compound	case	method	remark	result
amorphous HfO2 with 6.7 × 10¹⁴ F atoms/cm²	tricarbonyl(trimethylenemethane)ruthenium adsorbed on a full inhibitor layer of butanethiol (bound by BuSH + F* → C4H9S* + HF; 4.2 per nm²), less one molecule per cell,, in-plane cell area 1.19 nm²	r²SCAN+rVV10	one patch of a glass that a learned potential made; the slab has a lower form	shortest distance from the molecule's O to the surface's Hf 3.16 Å; height of the precursor's Ru above the undisturbed layer's top heavy atom -0.8 Å; net Bader charge of the adsorbed molecule -0.01 e
bare Ru(0001)	reaction C6H5S* + H2O → PhSH + OH* at a full inhibitor layer of benzenethiol (bound by PhSH → C6H5S* + ½ H2; 1.9 per nm²), 1.57 nm² cell	r²SCAN+rVV10	this method missed its lab check on layers' densities and losses	activation barrier (from the adsorbed state) 1.08 eV; transition-state energy (relative to the separated reactants) 0.69 eV; reaction energy (from the separated reactants to the adsorbed products) 0.67 eV; reaction energy (from the separated reactants to the separated products) 3.87 eV; reaction energy (from the separated reactants to the separated products, with the surface annealed) 3.72 eV; desorption energy of the gaseous product 3.20 eV
Cu(100)-c(2×2)-Cl (fourfold hollow sites)	reaction RuO4 → RuO3* + O*, in-plane cell area 1.01 nm²	r²SCAN+rVV10	other bonds change too; the saddle may be that of another motion	Bader charge of the reacting Cu atom at the transition state 0.43 e; Bader charge of the reacting Cl atom at the transition state -0.40 e; Bader charge of the reacting Ru atom at the transition state 1.95 e; Bader charge of the reacting O atom at the transition state -1.09 e
TiN (100), bare	reaction MoO2Cl2 → MoO2Cl* + Cl* at a full inhibitor layer of benzaldehyde (bound by benzaldehyde → benzaldehyde*; 2.2 per nm²), 1.78 nm² supercell, gas pressure 10 Pa	transition-state theory on rev-vdW-DF2//r²SCAN+rVV10	not checked against measurements; from a constrained structure, not a true saddle; the inhibitors move aside, over an unknown barrier; with estimated vibrations	log10 of the reaction probability per collision (400 °C) 0.0
W(110)-(2×1)-O (0.5 ML, threefold hollow sites)	tetrakis(dimethylamido)hafnium adsorbed on a full inhibitor layer of (dimethylamino)trimethylsilane (bound by SiMe3(NMe2) → SiC3H9* + C2H6N*; 1.2 per nm²), less one molecule per cell,, 1.70 nm² supercell, gas pressure 10 Pa	transition-state theory on optB88-vdW//r²SCAN+rVV10	not checked against measurements; with estimated vibrations	log10 of the equilibrium fractional coverage by the intact molecule, ignoring reactions (250 °C) 0.0
amorphous SiO2 with 4.1×10¹⁴ OH/cm²	dicobalt hexacarbonyl tert-butylacetylene adsorbed on a full inhibitor layer of (dimethylamino)trimethylsilane (bound by SiMe3(NMe2) + H* → SiC3H9* + C2H7N; 2.8 per nm²), less one molecule per cell,, in-plane cell area 1.45 nm²	optB88-vdW//r²SCAN+rVV10	not checked against measurements; one patch of a glass that a learned potential made; the slab has a lower form	molecular adsorption energy (negative if bound) -1.18 eV
NiAl (110), bare	reaction Hf(OtBu)4 → C16H35HfO4* + H* (by C-H scission; Hf(OtBu)4 = tetrakis(tert-butoxo)hafnium), in-plane cell area 0.92 nm²	optB88-vdW//r²SCAN+rVV10	not checked against measurements	reaction energy (from the separated reactants to the adsorbed products) -1.27 eV
amorphous Si3N4 with 4.3×10¹⁴ cm⁻² NH2 and 4.3×10¹⁴ cm⁻² NH	reaction N-H* + Cu(hfac)2 → N-Cu(hfac)* + Hhfac (Cu(hfac)2 = bis(hexafluoroacetylacetonato)copper), 2.33 nm² supercell, gas pressure 10 Pa	transition-state theory on rev-vdW-DF2//r²SCAN+rVV10	this method missed its lab check on sticking probabilities; a lower, reacted state exists; an unconfirmed saddle; its edge-sharing tetrahedra may be unusually reactive; one patch of a glass that a learned potential made; the saddle may be that of another motion; the slab has a lower form; with estimated vibrations	log10 of the net rate per site in s⁻¹, ignoring competing reactions (150 °C) -0.6; log10 of the net rate per site in s⁻¹, ignoring competing reactions (250 °C) -0.7; log10 of the net rate per site in s⁻¹, ignoring competing reactions (350 °C) -1.0; log10 of the net rate per site in s⁻¹, ignoring competing reactions (450 °C) -1.1